Computed values

Within r2SCAN meta-GGA, tetragonal Ba2Ag2FeO2Se2 (I4/mmm) is found to have a mean atomic volume of 20.3 Å3/atom. GdPd2Al3 (P6/mmm) was studied in r2SCAN meta-GGA, where its shear modulus equals 67.5 GPa and its elastic modulus (E) equals 171 GPa. Within GGA-PBE, tetragonal Nb2Co2AlSb (I-42d) is found to have a magnetic moment per atom of 0.00 μB/atom. Within r2SCANh, cubic NaLiS (F-43m) is found to have a calculated bandgap of 4.33 eV.